We ran DFT-PBEsol on ordered CoGe0.5Si0.5 in Pmn21 and found that its E_f is -0.44 eV per atom. When AgIn4AuSn4 in C2 ((010) in-plane biaxial strain of +2.4%, no out-of-plane cell relaxation) is calculated with DFT-PBEsol, the calculated band gap is 0.00 eV. When GaAl3B2N6 in Cm is calculated with rev-vdW-DF2, the electron effective mass m* is 0.42 m_e. We ran PET-MAD-S 1.6 (machine-learned potential) on SnSi4C5 in R3m and found that its elastic stiffness c44 is 124.5 GPa, its isotropic Poisson ratio (VRH) is 0.195, its estimated Vickers hardness (empirical correlation) is 22.40 GPa, its longitudinal wave speed c_L in a polycrystal is 9.642 km s⁻¹, its isotropic aggregate V_S is 5.935 km s⁻¹ and its elastic Debye temperature θ_D is 864.3 K.